| Compound | Functional | Remark | Result |
|---|---|---|---|
| cubic Pt(100)/tetragonal TlInSe$_2$(110) interface | r²SCAN+rVV10 with HSE06 band edges | this method failed a lab check: a barrier's change between two metals on one substrate | φ$_{Bn}$ -0.00139 eV; φ$_{Bp}$ 0.950 eV |
| monoclinic Gd$_3$BiO$_3$(100) on a cubic BaSnO$_3$(100) substrate, coincidence cell 2 | r²SCAN+rVV10 with HSE06 band edges | 4f levels left out | hole barrier from Gd$_3$BiO$_3$ into BaSnO$_3$ 4.00 eV; electron barrier from BaSnO$_3$ into Gd$_3$BiO$_3$ 2.04 eV |
| Ag$_{0.5}$K$_{0.5}$SbO$_3$/KTaO$_3$ (substrate: KTaO$_3$(001)) | a dielectric-dependent hybrid + SOC | - | hole barrier from Ag0.5K0.5SbO3 into KTaO3 0.584 eV; calculated bandgap of Ag0.5K0.5SbO3 1.03 eV; calculated bandgap of KTaO$_3$ 3.77 eV |
| orthorhombic CaB$_2$O$_4$(001)/rhombohedral Al$_2$O$_3$(0001) | r²SCAN+rVV10 | - | work of interfacial separation 0.963 J/m^2; minimum interfacial distance 1.82 Å; interface dipole -0.482 eV |